{"compound": "monoclinic ordered GaP0.5Sb0.5(0 1 0) surface", "space_group": "Cm", "system": "film thickness 8.2 Å", "method": "PBEsol+D3(BJ)", "calculated bandgap [eV]": 0.94}
{"compound": "NbMoS2Se2", "space_group": "C2/m", "system": "sheet, 1 layer", "method": "LDA (VWN)", "calculated bandgap [eV]": 0.00}
{"compound": "AgAl", "space_group": "Pmmn", "system": "(001) surface, 14.2 Å film", "method": "DFT-r2SCAN", "WF [eV]": 4.00}
{"compound": "tetragonal Cr2InTe4", "space_group": "I41/amd", "system": "Sn on the Cr site, 1/8 substitution", "method": "PBEsol+DMFT", "largest persistent d-electron local moment in the paramagnet [Bohr magnetons]": 3.666, "maximum equal-time d-shell moment [Bohr magnetons]": 3.841}
{"compound": "tetragonal BaAl2S4 (barium thioaluminate)", "space_group": "P4/nbm", "method": "DFT-PBEsol", "C13 [GPa]": 17.95, "C33 [GPa]": 105.1, "C44 [GPa]": 18.14, "Voigt-Reuss-Hill Poisson ratio ν_VRH": 0.264, "longitudinal wave velocity of the polycrystalline aggregate [km s⁻¹]": 4.512, "transverse acoustic velocity v_T in polycrystalline form [km s⁻¹]": 2.556}
{"compound": "orthorhombic Zr6N2O(0 0 1) surface", "space_group": "Pnnm", "system": "film thickness 19.5 Å", "method": "DFT-HSE06", "remark": "doubtful: it includes the strain energy of another functional's geometry", "surface energy σ [J/m2]": 2.24}
{"compound": "cubic TiPdZn2(1 1 0) surface", "space_group": "F-43m", "system": "film thickness 8.6 Å", "method": "r²SCAN+SOC", "WF [eV]": 4.37}
{"compound": "tetragonal Hf3Au5", "space_group": "P4/mmm", "system": "neutral Au vacancy (site 2 of 3), 32-site supercell", "method": "r²SCAN+SOC", "electronic density of states near the Fermi level (within about 0.4 eV) [states/eV per atom]": 0.491}
{"compound": "hexagonal ordered Hf0.25Zr0.75N", "space_group": "P-6m2", "system": "neutral Hf on the Zr site (site 2 of 2), pure-element reservoirs, 32-atom supercell", "method": "r²SCAN+D3(BJ)-ATM", "E_f [eV]": 0.06}
{"compound": "rhombohedral Ni2CuAl4(10-11) surface", "space_group": "R-3m", "system": "film thickness 10.4 Å", "method": "HISS", "remark": "doubtful: it includes the strain energy of another functional's geometry", "surface energy σ [J/m2]": 1.99}
{"compound": "CaGeO3", "space_group": "C2/c", "system": "neutral Ca-on-Ge antisite, 40-atom cell", "method": "DFT-HSE06", "calculated widest DOS gap near the Fermi level E_F [eV]": 2.257, "calculated energy separation between the highest filled and lowest empty states [eV]": 2.106, "largest local magnetic moment (spin contribution) [Bohr magnetons]": 0.819}
{"compound": "orthorhombic AgIn2SbTe2(1 1 0) surface", "space_group": "Cmc21", "system": "film thickness 13.7 Å", "method": "DFT (LDA)", "electron affinity [eV]": 4.38}